At the DFT (r2SCAN) level, Sn as a dilute alloying solute in tetragonal Co5Si2B (space group I4/mcm) shows an enthalpy of solution of Sn substituting for Si of 1.59 eV, a solution energy of Sn on the Si site at saturation of 1.59 eV and a Sn_Si defect relaxation volume ΔV_rel of 9.7 Å³.